Simulation summary

BaPdZn2Ge [Imm2], pressurized to 2 GPa
functional: PET-MAD-S 1.6 (machine-learned potential)
atomic volume: 20.6 A^3/atom

Ba2Bi [I4/mmm]
functional: HSE06
calculated E_gap: 0.00 eV

MgCdZn2S4 [P-42m], -2% biaxial strain in the (001) plane
functional: LDA
remark: without LO-TO splitting
highest Γ-point phonon frequency: 386 cm-1

PtAlSi [P4/nmm]
functional: r2SCAN
ρ_ph(300 K) in the ab plane: 10.74 uOhm cm
phonon resistivity ρ_ph parallel to c at T = 300 K: 17.82 uOhm cm
λ_e-ph: 0.549
electronic mean free path ℓ at 300 K: 9.740 nm

Zn3STe2 [Cmc2_1]
functional: PBEsol
formation energy per atom: -0.52 eV/atom

MgBeZn2O4 [P3m1]
functional: r2SCAN
calculated E_gap: 2.35 eV

Sc2OSeF2 [R-3m]
functional: RS-DDH+SOC
calculated lowest direct band-gap energy E_dir: 3.002 eV

In3AlGaSb5 [Cm]
functional: PBEsol
arithmetic mean of the Voigt and Reuss shear moduli: 23.80 GPa
E_Hill: 60.89 GPa
highest phonon frequency at q = 0 for the cell used in the calculation: 298.4 cm-1
energy relative to the composition-weighted average of In3Ga2Sb5 and In3Al2Sb5 in their Cm forms: 0.566 meV/atom
Poisson's ratio ν_H in the Hill approximation: 0.280
hardness (Vickers, empirical estimate): 3.593 GPa

Y2IrSi2 [P4/mbm]
functional: PBEsol
atomic volume: 18.4 A^3/atom

TaTiMo3 [I4mm]
functional: AM05
formation energy per atom: -0.14 eV/atom

BaIrGeO6 [P312]
functional: PBEsol
remark: not the ground state; doubtful
bulk modulus: 100 GPa

Ag2PbGeS2Se2 [C2]
functional: PBEsol
reciprocal of the direction-averaged inverse hole effective mass: 0.576 m_e
arithmetic mean of the Voigt and Reuss shear moduli: 12.82 GPa
E_Hill: 34.80 GPa
Poisson's ratio ν_H in the Hill approximation: 0.358
longitudinal sound velocity v_l (polycrystalline): 3.014 km s⁻¹